{"formula": "germanium dangling bond with two Si back-bonds and one Ge back-bond near the SiO2/Si0.25Ge0.75(001) interface, Si0.25Ge0.75 relaxed", "case": "0.9 Å into the Si0.25Ge0.75 from interface 1, total charge 0, reaction: Ge• + HF → Ge-F + H", "xc": "r2SCAN+rVV10 + transition-state theory with a kT/h prefactor", "remark": "one path at one site in one model; the released atom ends up bonded, not free; an end point may not be fully relaxed; the products have a lower arrangement; not checked against measurements", "common logarithm of the zero-point-corrected back-reaction rate in s⁻¹ at 125 °C": 2.5, "common logarithm of the zero-point-corrected back-reaction rate in s⁻¹ at 400 °C": 7.0}
{"formula": "an O vacancy near the interface of Al2O3 on As-terminated In0.5Ga0.5As(001)", "case": "1.8 Å into the amorphous Al2O3 from interface 1, the upper As-terminated (001) face of In0.5Ga0.5As against Al2O3, total charge 0, reaction: the O vacancy + H2 → 2 H on its cations", "xc": "RPBE + transition-state theory with a kT/h prefactor", "remark": "one path at one site in one model; not checked against measurements", "common logarithm of the zero-point-corrected back-reaction rate in s⁻¹ at 125 °C": -8.4, "common logarithm of the zero-point-corrected back-reaction rate in s⁻¹ at 400 °C": 0.5}
{"formula": "regular O site near the Si4O5N2/Si(001) interface", "case": "0.2 Å into the Si from interface 1, total charge +1, reaction: H in a bond of the channel → H on the interface's O", "xc": "r2SCAN + transition-state theory with a kT/h prefactor", "remark": "one path at one site in one model; an end point may not be fully relaxed; more than one step, with one saddle converged; not checked against measurements", "common logarithm of the zero-point-corrected back-reaction rate in s⁻¹ at 125 °C": 1.8, "common logarithm of the zero-point-corrected back-reaction rate in s⁻¹ at 400 °C": 6.6}
{"formula": "a regular Ga-O bond near the interface of SiO2 on the polar faces of GaN", "case": "0.0 Å into the GaN from interface 1, the Ga face, (0001), of GaN against SiO2, total charge 0, reaction: Ga-O + H2 → Ga-H + H-O", "xc": "HISS + transition-state theory with a kT/h prefactor", "remark": "one path at one site in one model; an end point may not be fully relaxed; not checked against measurements", "common logarithm of the zero-point-corrected back-reaction rate in s⁻¹ at 125 °C": 0.6, "common logarithm of the zero-point-corrected back-reaction rate in s⁻¹ at 400 °C": 5.9}